Calculated properties

DFT-r2SCAN run on Ge2BiSb3Te8 (Cm), substitutional Pb impurity at the Sb site (site 2 of 3), 1 out of 9 (remark: doubtful: it includes the strain energy of another functional's geometry) finished: substitution energy = -0.56 eV
MACE-MPA-0 (machine-learned potential) run on YSi3 (I4/mmm), substitutional Mo impurity at the Y site (12-fold site), 1 out of 8 finished: substitution energy = 2.72 eV
rev-vdW-DF2 run on ScSCl (Pmmn), Sn substituting for Sc, 1 in 8 (remark: doubtful) finished: substitution energy = 4.79 eV
MACE-MPA-0 (machine-learned potential) run on Ca2N (R-3m), substitutional P impurity at the N site, 1 out of 16 finished: substitution energy = 0.47 eV
DFT-HSE06 run on Ba2ZnSn (P21/m), substitutional Sb impurity at the Sn site, 1 out of 8 (remark: doubtful: it includes the strain energy of another functional's geometry) finished: substitution energy = -0.90 eV
DFT-r2SCAN run on ε-TiO, substitutional Rh impurity at the Ti site (3-fold site), 1 out of 18 finished: substitution energy = 3.91 eV
DFT-PBEsol run on Cu3SbS4 (Pmn21), substitutional Ta impurity at the Sb site, 1 out of 4 finished: substitution energy = -2.28 eV
r2SCAN+SOC run on MgHfZn2 (Fm-3m), Cu substituting for Mg, 1 in 8 finished: substitution energy = 0.34 eV
DFT-HSE06 run on wolframite-type InVO4 (P2/c), C substituting for O (4-fold site), 1 in 32 (remark: doubtful: the cells may differ in a second way, such as a distortion that only some of them made, so their differences needn't come from the stated change) finished: substitution energy = 5.29 eV
DFT (LDA) run on AlB2-type NbB2 (P6/mmm), substitutional Cu impurity at the Nb site, 1 out of 8 (remark: doubtful: it includes the strain energy of another functional's geometry) finished: substitution energy = 3.32 eV
DFT-HSE06 run on La3Fe2Sn7 (P2/m), substitutional Y impurity at the La site (next to 4 Fe and 10 Sn), 1 out of 6 (remark: doubtful: it includes the strain energy of another functional's geometry) finished: substitution energy = 0.79 eV
DFT-PBEsol run on Ga2Al6N7P (P3m1), substitutional Mg impurity at the Al site (site 6 of 6), 1 out of 18 finished: substitution energy = 0.14 eV
vdW-DF3-opt1 run on LaRuPdSi2 (I-4m2), substitutional Y impurity at the La site, 1 out of 9 finished: substitution energy = -0.21 eV
DFT-PBEsol run on Cu2CdSiS2Se2 (Fmm2), substitutional I impurity at the Se site, 1 out of 8 finished: substitution energy = 1.66 eV
DFT-HSE06 run on BaTaRuAs2 (I-4m2), Al substituting for As, 1 in 10 finished: substitution energy = 1.72 eV
DFT-HSE06 run on Th2S2SeH2, substitutional Bi impurity at the Se site in a sheet, 1 out of 4 (remark: doubtful: it includes the strain energy of another functional's geometry) finished: substitution energy = 3.98 eV